With r2SCAN with semicore states, we obtain for an O atom (bonded to 3 Ga at 1.81 to 1.93 Å) in amorphous indium gallium oxide with an atomic In:Ga ratio of 1:5 (melt-quench model no. 5, without defects) (remark: such values missed their lab check; a learned potential made the glass) a quadrupole coupling C_Q of ¹⁷O of 3.95 MHz.
Calculations on O interstitial near the m-HfO2(001)/a-SiO2 interface (2.2 Å into the monoclinic HfO2 from interface 1, bonded to 2 Hf + 1 O at charge +2, bonded to 2 Hf + 1 Si at charge -2) with DFT-HSE06 (remark: one site in one model; a metastable level; the defect moves or rebonds away from this site; not converged with the cell's size; its depth differs with its charge; this method missed its lab check) yield a transition level above valence band of monoclinic HfO2 (0/-1) of 2.31 eV, a transition level below conduction band of monoclinic HfO2 (0/-1) of 3.38 eV, a transition level above valence band of amorphous SiO2 (0/-1) of 2.85 eV, a transition level below conduction band of amorphous SiO2 (0/-1) of 4.62 eV, a transition level above valence band of monoclinic HfO2 (-1/-2) of 1.65 eV and a transition level below conduction band of monoclinic HfO2 (-1/-2) of 4.03 eV.
Calculations on a Zn atom (bonded to 4 O at 1.91 to 2.13 Å) in amorphous gallium zinc oxide with an atomic Ga:Zn ratio of 1:1 (melt-quench model no. 6, without defects) with r2SCAN with semicore states (remark: such values missed their lab check; a learned potential made the glass; the sign means little, as η is near 1) yield a quadrupole coupling C_Q of ⁶⁷Zn of 28.0 MHz.
With ωB97M-V/SMD//B3LYP-D4, we obtain for intermediate 2 of the MoO2(OH)-OMoO2OH + HF2⁻ reaction in water (Mo–O scission, cluster model of MoO3) (4 further explicit waters, etchant at 1 mol/L, a path on which the metal first binds the new group; at this point: with the bond whole and a new group other than water on the metal) a Mo-O Wiberg bond order (bond to the leaving group) of 0.66, an intrinsic atomic orbital charge on the central Mo of 1.95 e and an intrinsic atomic orbital charge on the leaving O of -0.81 e.
Calculations on a neutral Cd atom on Ga's site in adsorbate-free GaSb(110) (1.58 nm² surface cell) with RPBE//r2SCAN+rVV10 (remark: r2SCAN+rVV10 missed its lab check) yield a segregation energy from the sixth atomic layer to the top atomic layer (negative if favourable) of -0.29 eV, a segregation energy from the sixth atomic layer to the second atomic layer (negative if favourable) of -0.25 eV, a segregation energy from the sixth atomic layer to the third atomic layer (negative if favourable) of 0.01 eV and a segregation energy from the sixth atomic layer to the fourth atomic layer (negative if favourable) of -0.01 eV.
Calculations on the manganese-oxygen pair (Mn_Ga–O_N) in wurtzite GaN (P63mc) (charge 0, spin 5/2, about Cs symmetry, nucleus: Ga with 4 N at 1.92 to 1.96 Å, 3.17 Å from the atom with the most spin, mean of 2 alike) with r2SCAN on HSE06 geometries (remark: the isotropic part lacks core polarization; in a test radical the isotropic part was over 25% off the all-electron value) yield an isotropic ⁶⁹Ga hyperfine coupling a of 9.23 MHz and an axial ⁶⁹Ga hyperfine coupling b (A∥ = a + 2b) of 0.65 MHz.
Calculations on the reaction PH3(g) → PH2* + H* (dissociative adsorption; PH2 goes to the Al adatom and H to the N rest atom) at an adatom and the nearest rest atom (bare Al and bare N) on clean AlN(000-1) with a 2×2 Al-adatom reconstruction (1.00 nm² surface cell) with r2SCAN+rVV10 yield a length of the new P-Al bond in the product of 2.33 Å and a length of the new H-N bond in the product of 1.02 Å.
With rev-vdW-DF2, we obtain for the reaction Al(N(CH3)2)2F* → Al(N(CH3)2)F* + N(CH3)2* on Al-terminated D023-ZrAl3(110) (remark: this method missed its lab check) an activation barrier from the adsorbed reactant of 0.82 eV and an energy of the transition state relative to the gas-phase reactant of -2.28 eV.
Calculations on yttrium-doped HfO2 in the polar Pca2_1 phase, Y on 6.25% of cation sites with compensating V_O on 1.56% of O sites ((001) film, +2% biaxial strain, Hf30Y2O63 SQS cell, homogeneous polarization switching via the tetragonal phase) with HSE06 on r2SCAN+rVV10 geometries (remark: the tetragonal structure is no minimum here, so the path may pass by others) yield a calculated band gap (at the transition state) of 5.45 eV.
With r2SCAN ΔSCF on r2SCAN+rVV10 geometries, we obtain for a surface Hf atom (bonded to 4 O, and to 2 O of the adsorbate; 0.9 Å below the adsorbate-free surface's top heavy atom) beside intact adsorbed RuO4 on clean monoclinic HfO2(001) surface (surface coverage 0.95 nm⁻²) (remark: its lab check passed, but had no case like this; the surface is metastable, as it has a lower form; its calibration, in a metal, may not carry over; a bond of the surface opens; less sure for a transition metal in a compound) a core-level Hf 4f7/2 binding energy (from the vacuum level of the adsorbate-free surface, calibrated to one measured line) of 22.04 eV.
Calculations on the band of the Si-O stretch of OH bonded to Si (mixed with the bend of OH bonded to Si; motion of the slab's own bonds; 5 modes per cell) at the reacting site before the step O-H* + InMe3 → O-InMe2* + CH4 on low-cristobalite SiO2(101) (single-silanol coverage: 4.9 nm⁻²) (cell area 1.6 nm²) with DFT-PBEsol (remark: such values missed their lab check in r2SCAN+rVV10) yield a harmonic wavenumber (intensity-weighted mean) of 905 cm-1.
Calculations on the hafnium-magnesium pair (Hf_Al–Mg_Al) in alpha-Al2O3 (R-3c) (charge -1, spin 1/2, about C3 symmetry, nucleus: Al with 6 O at 1.85 to 1.98 Å, 5.07 Å from the atom with the most spin, mean of 3 alike) with DD-PBE0 on HSE06 geometries yield a quadrupole coupling eQVzz/h of ²⁷Al of 2.47 MHz and a net spin on the atom (in its Voronoi cell) of 0.001 electrons.